At the HSE06 level, ScCu₂YTe₄ (space group P2/m) shows a computed minimum direct band gap of 1.15 eV and a computed band gap with SOC of 0.49 eV.